Computed values

## LaCoIn5 (P4/mmm), Sr substituting for La, 1 in 4
r²SCAN results
density of states N(E) averaged over approximately EF ± 0.4 eV: 0.427 states/eV per atom

## Pt4ScSr2Zn3 (P-4m2, No. 115), neutral scandium monovacancy (V_Sc), 40 atoms/cell
r²SCAN results
average outward displacement of the defect's nearest neighbors: -0.040 Å
maximum host-atom displacement: 0.117 Å

## Cd2Hg2Se3Te (P3m1, No. 156), neutral hydrogen interstitial (H_i), 32-atom simulation cell, with respect to the elemental phases
PET-OMat-S (machine-learned potential) results
remark: doubtful: the cell, or its vacuum, may be too small for this result
defect formation energy: 0.53 eV

## CeSe3Yb(110) surface (Cmcm, No. 63), 3.8 Å thick film
HSE results
remark: doubtful: this k-mesh is coarse for a metal
electron affinity: 4.65 eV

## MoNb3W2 (P4mm, No. 99), neutral tungsten monovacancy (V_W) (14-fold site), 24-atom simulation cell, with respect to the elemental phases
HSE results
remark: doubtful: it includes the strain energy of another functional's geometry
defect formation energy: 4.36 eV

## CoFe2Ni(11-20) surface (R3m, No. 160), 3.7 Å thick film
HISS results
E_vac − EF: 3.92 eV

## AgGaLa6 (C2/m, No. 12)
OFR2 results
density of states N(E) averaged over approximately EF ± 0.4 eV: 1.203 states/eV per atom

## TaNbS4 (Pm)
r²SCAN+D3(BJ) results
volume: 19.4 Å3/atom

## SSeSn (F-43m, No. 216)
HSE results
computed lowest direct band-gap energy E_dir: 1.560 eV

## GeSi2Sn (Fmm2, No. 42), substitutional cobalt on the silicon site (Co_Si), substitution level 1/16
MS1 results
remark: doubtful: it includes the strain energy of another functional's geometry
substitutional energy: 1.35 eV

## nickel(II) telluride(11-20) surface (R3m, No. 160), 10.3 Å thick film
r²SCAN+rVV10+SOC results
computed energy band gap: 0.00 eV

## SnV8 (I4/mmm, No. 139)
N12 results
density of states N(E) averaged over approximately EF ± 0.2 eV: 1.266 states/eV per atom